We ran DFT (PBEsol) on the (11-20) surface of ordered Cd0.5Zn0.5O (R3m) (t_film = 6.7 Å) and found that its surface energy is 0.75 J/m2.
We ran DFT-LDA on the (110) surface of CoPd2Ni (Pmmm) (t_film = 4.3 Å) and found that its surface energy is 2.24 J/m2.
We ran PET-OMat-S (machine-learned potential) on the (110) surface of orthorhombic tridymite (silica) (C2221) (t_film = 13.1 Å) and found that its surface energy is 1.76 J/m2. In experiments on SiO2 (amorphous), the mean surface energy is 0.26 J/m² (siloxane (Si-O-Si) surface).
We ran SevenNet-0+D3(BJ) (machine-learned potential) on the (11-20) surface of ferroelectric lithium niobate (t_film = 10.4 Å) and found that its surface energy is 1.27 J/m2.
We ran DFT-LDA on the (11-20) surface of AlGaMgO4 (R3m) (7.9 Å film) (remark: doubtful: it includes the strain energy of another functional's geometry) and found that its surface energy is 1.33 J/m2.
When the (001) surface of orthorhombic indium monosulfide (Pnnm) (t_film = 3.9 Å) is calculated with DFT (PBE), the surface energy is 0.21 J/m2.
When the (11-20) surface of bismuth arsenide (R3m) (t_film = 4.2 Å) is calculated with DFT (PBEsol) (remark: doubtful: this method may have relaxed the cell to another structure than the given one), the surface energy is 0.36 J/m2.
When the (010) surface of Rb2Pd3Se4 (Fddd) (11.3 Å film) is calculated with DFT (PBE), the surface energy is 0.64 J/m2.